Calculated properties

- BiSbTe [P3m1]: HSEsol volume 32 Å³/atom
- Mn5Ga6 [C2/m]: r2SCAN meta-GGA volume 15 Å³/atom
- Sr3BiN [Pm-3m]: r2SCAN meta-GGA volume 28 Å³/atom
- MnFeAl<sub>4</sub> [P4/mmm]: r2SCAN meta-GGA volume 13 Å³/atom